Within r2SCAN+rVV10, the reaction Hf(NMe2)2* + 2 Cl* → Hf vacancy + HfCl2(NMe2)2(g) at a top Hf atom (originally bonded to 4 O and 3 Cl) on Cl-terminated m-HfO2(-111) (9.2 Cl nm⁻²) (1.31 nm² cell) (remark: not checked against measurements; includes the strain of a crowded layer; may include a rearrangement of the surface) is found to have a desorption energy (E_des) of the etch product of 1.79 eV.

The reaction Hf(acnac)* + 3 F* → Hf vacancy + HfF3(acnac)(g) (acnac = 4-iminopent-2-en-2-olate) at a top Hf atom (originally bonded to 6 F) on HfF4(100) facet (1.52 nm² cell) was studied in rev-vdW-DF2//r2SCAN+rVV10 (remark: not checked against measurements), where its desorption energy (E_des) of the etch product equals 3.49 eV.

The reaction Zr(hfac)2* + 2 F* → Zr vacancy + ZrF2(hfac)2(g) at a top Zr atom (originally bonded to 6 F) on β-ZrF4 (100) facet (1.54 nm² cell) was studied in ωB97M-V//r2SCAN+rVV10 (remark: not checked against measurements; crowded by its periodic images), where its desorption energy (E_des) of the etch product equals 3.61 eV.

The reaction TiCl2* + 2 F* → Ti vacancy + TiF2Cl2(g) at a top Ti atom (originally bonded to 4 O and 2 F) on fluorinated anatase TiO2(101), with 10.3 F per nm² (1.16 nm² cell) was studied in r2SCAN+rVV10 (remark: not checked against measurements; a state may be metastable), where its desorption energy (E_des) of the etch product equals 3.46 eV.

Within RPBE//r2SCAN+rVV10, the reaction AlBr2* + F* → Al vacancy + AlFBr2(g) at a top Al atom (originally bonded to 3 F and 3 O) on fluorinated α-Al2O3(0001), θ(F) = 10.2 nm⁻² (in a rebuilt form of the surface, 1.37 nm² cell) (remark: not checked against measurements; the starting site has a lower form; the surface has many rebuilt forms, and lower ones may exist) is found to have a desorption energy (E_des) of the etch product of 2.44 eV.

Within ωB97M-V//r2SCAN+rVV10, the reaction In(CH3COO)3* + 3 H* (on O) → In vacancy holding 3 H + In(CH3COO)3(g) at a top In atom (originally bonded to 5 O) on pristine bixbyite In2O3(111) surface (1.78 nm² cell) (remark: not checked against measurements; a state may be metastable) is found to have a desorption energy (E_des) of the etch product of 4.11 eV.

Within r2SCAN+rVV10, the reaction Cu(OCH3)* + Cl* → Cu vacancy + CuCl(OCH3)(g) at a top Cu atom (originally bonded to 4 Cl) on CuCl2(001) facet (1.67 nm² cell) (remark: not checked against measurements; a lower magnetic state may exist) is found to have a desorption energy (E_des) of the etch product of 3.83 eV.

The reaction Al(py)* + 3 F* → AlF3(py)(g) (py = pyridine) at the added Al atom (originally bonded to 5 F) on α-AlF3(01-12) decorated with a single added AlF3 unit (1.92 nm² cell) was studied in HSE06-D3(BJ)//r2SCAN+rVV10 (remark: not checked against measurements; a state may be metastable), where its desorption energy (E_des) of the etch product equals 2.40 eV.

The reaction ScCl* + 2 F* → Sc vacancy + ScF2Cl(g) at a top Sc atom (originally bonded to 5 F) on ScF3(100) at its fivefold site (1.62 nm² cell) was studied in rev-vdW-DF2//r2SCAN+rVV10 (remark: not checked against measurements; the vacancy's form may be peculiar to r2SCAN+rVV10), where its desorption energy (E_des) of the etch product equals 5.07 eV.

The reaction Ga(acac)3* → Ga vacancy + Ga(acac)3(g) at a top Ga atom (originally bonded to 5 F) on amorphous-state GaF3 (1.39 nm² cell) was studied in HSE06-D3(BJ)//r2SCAN+rVV10 (remark: not checked against measurements; a state may be metastable; crowded by its periodic images; one site of one small amorphous model), where its desorption energy (E_des) of the etch product equals 2.58 eV.

The reaction GaH* + 2 F* → Ga vacancy + GaHF2(g) at a top Ga atom (originally bonded to 3 F and 2 O) on fluorine-passivated β-Ga2O3(010) with 11.6 fluorine atoms per nm² (1.37 nm² cell) was studied in rev-vdW-DF2//r2SCAN+rVV10 (remark: not checked against measurements; a state may be metastable; the surface is metastable, as it has a lower form), where its desorption energy (E_des) of the etch product equals 3.64 eV.

The reaction Mg(NMe3)2* + 2 Cl* → Mg vacancy + MgCl2(NMe3)2(g) at a top Mg atom (originally bonded to 5 Cl) on MgCl2(10-14) facet (1.56 nm² cell) was studied in HSE06-D3(BJ)//r2SCAN+rVV10 (remark: not checked against measurements; a state may be metastable), where its desorption energy (E_des) of the etch product equals 2.18 eV.